When orthorhombic CuSn4 (Ccce) is calculated with SOGGA, the formation energy is -0.08 eV per atom. When triclinic TaNbNi10 (P-1) is calculated with PBEsol, the formation energy is -0.23 eV per atom. We ran PBEsol+DMFT on a Si substitutional on Al in orthorhombic MnAl2 (Fddd) (6.25% Si) (remark: doubtful: the cells may differ in a second way, such as a distortion that only some of them made, so their differences needn't come from the stated change) and found that its maximum PM-phase persistent d-shell moment is 1.788 μB and its largest instantaneous d-shell moment m_inst is 2.528 μB. When tetragonal WO3 (P4/nmm) is calculated with r2SCAN, the length of lattice vector a is 5.327 Å, the c-axis length is 3.950 Å, the ρ is 6.869 g/cm^3 and the mean bond length at the W site for 6-fold coordination is 1.926 Å. Experimentally, it has a = 5.25, c = 3.915 Å (tetragonal, above 700 °C). Experimentally, WO3 (P21/c) has a density of 7.16 g/cm³ (specific gravity). We ran r2SCAN+SOC on the (100) surface of TaP (I41md) (6.6 Å film) (remark: doubtful: it includes the strain energy of another functional's geometry) and found that its γ_surf is 2.84 J m⁻². When a neutral In-site vacancy (7-fold site) in cubic Co3In7 (Im-3m) (40-atom cell) is calculated with PBEsol+DMFT, the maximum PM-phase persistent d-shell moment is 0.975 μB and the largest instantaneous d-shell moment m_inst is 1.582 μB. When monoclinic ZnHg3Se4 (Cm) is calculated with Stillinger-Weber (force field), the polycrystalline transverse sound velocity is 1.661 km/s and the Debye temperature from elastic wave velocities is 185.6 K. We ran PBEsol on tetragonal Sc2In3 (P4/m) and found that its atomic volume is 21.9 A^3/atom. We ran r2SCAN+rVV10+SOC on the (0001) surface of rhombohedral TiW3 (R-3m) (5.5 Å film) and found that its N(E) within ~0.2 eV of EF is 1.139 states/eV per atom. When the (010) surface of In3Al2As4Sb (Imm2) (8.5 Å film) is calculated with mTASK, the E_vac − E_VBM is 4.84 eV. We ran PBEsol on Re substituting for Ge in thortveitite-type Sc2Ge2O7 (C2/m) (1 in 6) (remark: doubtful: two programs disagree under PBEsol) and found that its largest atomic spin magnetic moment is 0.486 μB. When a Pt substitutional on Pd in tetragonal Fe2RhPd (P4/mmm) (1 in 8) is calculated with r2SCAN, the N(E) within ~0.4 eV of EF is 0.558 states/eV per atom, the total spin magnetic moment of the cell is 0.000 μB and the largest atomic spin magnetic moment is 3.245 μB. We ran HSE06 on the (110) surface of orthorhombic CaRhBi (Pnma) (7.9 Å film) and found that its N(E) within ~0.2 eV of EF is 0.580 states/eV per atom. We ran BLYP on an Ag substitutional on Si in fluorite-type NiSi2 (1 in 16) and found that its N(E) within ~0.4 eV of EF is 0.264 states/eV per atom. We ran r2SCAN on the (101) surface of Zr5Mo (P4/mmm) (6.4 Å film) and found that its γ_surf is 1.84 J m⁻². We ran LDA on Ga substituting for Zn (site 2 of 5) in Ba2CuZn7 (P-4m2) (7.14% Ga) and found that its N(E) within ~0.4 eV of EF is 0.544 states/eV per atom. We ran r2SCAN on a neutral Ni-on-Mn antisite in MnFePd3Ni3 (P4mm) (32-atom cell, from the pure elements) and found that its defect formation energy is 1.47 eV. We ran HSE06 on the (010) surface of orthorhombic LaAu3Al3 (Pmmn) (10.6 Å film) and found that its N(E) within ~0.2 eV of EF is 0.379 states/eV per atom. When the (11-20) surface of HfTi2SiC4 (P3m1) (6.7 Å film) is calculated with HSE06, the conduction band minimum below the vacuum level is 2.78 eV. We ran r2SCAN on the (11-20) surface of rhombohedral Cr2ZnC (R-3m) (8.4 Å film) and found that its calculated band gap Eg is 0.00 eV. We ran r2SCAN+rVV10 on the (110) surface of K2MnHgCl6 (P-1) (14.4 Å film) (remark: not the ground state; doubtful: the cells may differ in a second way, such as a distortion that only some of them made, so their differences needn't come from the stated change) and found that its calculated band gap Eg is 2.58 eV. We ran HISS on SrMgCu2Si2 (P-3m1) and found that its N(E) within ~0.4 eV of EF is 0.327 states/eV per atom. When monoclinic TiSnS4 (P2_1/c) is calculated with r2SCAN, the atomic volume is 19.4 A^3/atom. When the (001) surface of cubic YTiF6 (Fm-3m) (12.4 Å film) is calculated with HSE06, the magnetization M is 0.12 μB per atom. We ran PET-OMat-S (machine-learned potential) on orthorhombic HfTiSi4 (Pmma) and found that its incompressibility is 127 GPa. We ran SevenNet-l3i5 (machine-learned potential) on a neutral In vacancy (site 2 of 5) in In5AsSb4 (Cm) (30-atom cell, from the pure elements) and found that its defect formation energy is 1.02 eV. When a Cl substitutional on Te in tetragonal Hf5Te4 (I4/m) (1 in 12) is calculated with HSE06, the ΔE_sub is 0.88 eV. We ran HSE06 on neutral Cu at an interstitial site in tetragonal Al2NP (P-4m2) (32-atom cell) and found that its N(E) within ~0.4 eV of EF is 0.063 states/eV per atom. We ran HSE06 on tetragonal Cd2SeTe (P4/nmm) and found that its N(E) within ~0.4 eV of EF is 0.174 states/eV per atom. We ran PBEsol on the (100) surface of tetragonal YFe2GeP (I4mm) (5.8 Å film) (remark: doubtful) and found that its N(E) within ~0.2 eV of EF is 1.118 states/eV per atom, its spin polarization near the Fermi level is -31.25 % and its largest atomic spin magnetic moment is 1.470 μB. We ran HSE06 on a neutral In-site vacancy in cubic AgZn4In (F-43m) (24-atom cell) (remark: doubtful) and found that its N(E) within ~0.4 eV of EF is 0.260 states/eV per atom. When the (11-20) surface of hexagonal WMoGe2 (P-6m2) (11.1 Å film) is calculated with optB88-vdW, the workfunction is 4.42 eV.